Calculated properties

a single Mo adatom on Cu(100) under 1.5% of biaxial compression | transition-state theory on PBEsol with r2SCAN+rVV10's prefactor (remark: not checked against measurements) | k_hop per path along the easiest direction (T = 25 °C): 1900 s⁻¹ | k_hop per path along the easiest direction (T = 100 °C): 130000 s⁻¹ | k_hop per path along the easiest direction (T = 250 °C): 1.6e+07 s⁻¹ | k_hop per path along the easiest direction (T = 400 °C): 2.3e+08 s⁻¹
single Mo adatom on the Al(111) surface | transition-state theory on r2SCAN+rVV10 (remark: this method missed its lab check on barriers; functionals disagree on its spin; only a scale, as the barrier is under 3 kT) | k_hop per path along the easiest direction (T = 250 °C): 3.2e+11 s⁻¹ | k_hop per path along the easiest direction (T = 400 °C): 5.4e+11 s⁻¹